- tetragonal NaGaSi in P4/nmm: MS2 theoretical E$_{g}$ 0.0 eV
- AgInCl4 in I-4, at 1.5 GPa: DD-r2SCANH theoretical E$_{g}$ 5.4 eV
- trigonal In$_{5}$GaAs$_{6}$ in P3m1: LDA theoretical E$_{g}$ 0.0 eV
- tetragonal RbBr$_{2}$ in I4/mmm: GW (G0W0@r2SCAN) theoretical E$_{g}$ 4.8 eV